Within PBEsol, cubic MnPtNiAl (space group F-43m, cubic) (4 GPa) is found to have a lattice constant a of 5.901 Å, a calculated density of 10.85 g cm⁻³, a mean distance to the closest neighbouring atom of 2.555 Å and a mean bond length between the Al site and its 8 nearest neighbours of 2.555 Å.
rhombohedral Ba2PdSe (space group R-3m, rhombohedral) was studied in HSE06, where its lattice constant a equals 4.640 Å, its lattice parameter c equals 23.10 Å, its calculated density equals 5.321 g cm⁻³ and its mean distance to the closest neighbouring atom equals 3.298 Å.
Ti3RuCoCu (space group I4/mmm) was studied in r2SCAN, where its lattice constant a equals 4.299 Å, its lattice parameter c equals 18.31 Å, its calculated density equals 7.204 g cm⁻³, its mean distance to the closest neighbouring atom equals 2.624 Å, its shortest center-to-vertex distance in the Cu coordination polyhedron equals 2.652 Å and its maximum first-shell bond length around copper equals 3.058 Å.
Within r2SCAN, orthorhombic Mn2Co3NiAu2N (space group Fmm2, orthorhombic) (-1.5% (001) biaxial strain) is found to have a lattice constant a of 7.280 Å, a b-axis length of 7.663 Å, a lattice parameter c of 7.816 Å, a calculated density of 11.47 g cm⁻³, a mean distance to the closest neighbouring atom of 2.115 Å and a shortest center-to-vertex distance in the Co coordination polyhedron of 1.954 Å.
AgCuHgGeSe4 (space group Ama2) (-1.2% uniaxial strain along [100]) was studied in r2SCAN, where its lattice constant a equals 8.541 Å, its b-axis length equals 8.262 Å, its lattice parameter c equals 11.39 Å, its calculated density equals 6.282 g cm⁻³, its mean distance to the closest neighbouring atom equals 2.443 Å and its shortest center-to-vertex distance in the Hg coordination polyhedron equals 2.569 Å.
Within HSE06, Cs2KRbMg2Cd2Sb4 (space group Fmm2) is found to have a lattice constant a of 9.758 Å, a b-axis length of 9.768 Å, a lattice parameter c of 17.91 Å, a calculated density of 4.478 g cm⁻³, a mean distance to the closest neighbouring atom of 3.208 Å and a shortest center-to-vertex distance in the Rb coordination polyhedron of 3.702 Å.
triclinic C20H16Br2 (space group P-1, triclinic) (-1.5% (001) biaxial strain) was studied in HSE06+D3, where its lattice constant a equals 4.406 Å, its b-axis length equals 7.359 Å, its lattice parameter c equals 12.59 Å, its calculated density equals 1.740 g cm⁻³, its mean distance to the closest neighbouring atom equals 1.179 Å and its shortest center-to-vertex distance in the C coordination polyhedron equals 1.082 Å.
orthorhombic Hf4TiMo (space group Amm2, orthorhombic) was studied in r2SCAN, where its lattice constant a equals 3.336 Å, its b-axis length equals 4.849 Å, its lattice parameter c equals 15.07 Å, its calculated density equals 11.69 g cm⁻³, its mean distance to the closest neighbouring atom equals 2.851 Å and its shortest center-to-vertex distance in the Mo coordination polyhedron equals 2.716 Å.
Within r2SCAN+D3(BJ), PdNb2Se6 (space group C2/m) (-1.5% biaxial strain in the (100) plane) is found to have a lattice constant a of 13.48 Å, a b-axis length of 3.485 Å, a lattice parameter c of 8.483 Å, a calculated density of 6.585 g cm⁻³, a mean distance to the closest neighbouring atom of 2.542 Å and a shortest center-to-vertex distance in the Nb coordination polyhedron of 2.572 Å.
Within HSE06, orthorhombic ordered Mg0.25Cd0.75S0.75Se0.25 (space group Pmmm, orthorhombic) (-0.75% (100) biaxial strain) is found to have a lattice constant a of 3.886 Å, a b-axis length of 5.420 Å, a lattice parameter c of 7.669 Å, a calculated density of 5.517 g cm⁻³, a mean distance to the closest neighbouring atom of 2.697 Å and a shortest center-to-vertex distance in the S coordination polyhedron of 2.691 Å.
Within r2SCAN, orthorhombic CoNi5Cu10 (space group Cmmm, orthorhombic) is found to have a lattice constant a of 7.104 Å, a b-axis length of 9.972 Å, a lattice parameter c of 5.020 Å, a calculated density of 9.226 g cm⁻³ and a mean distance to the closest neighbouring atom of 2.471 Å.
tetragonal Sc2Hf2CoIrCu2 (space group P-4m2, tetragonal) was studied in r2SCAN, where its lattice constant a equals 4.524 Å, its lattice parameter c equals 6.414 Å, its calculated density equals 10.44 g cm⁻³, its mean distance to the closest neighbouring atom equals 2.763 Å, its shortest center-to-vertex distance in the Hf coordination polyhedron equals 2.754 Å and its maximum first-shell bond length around hafnium equals 3.275 Å.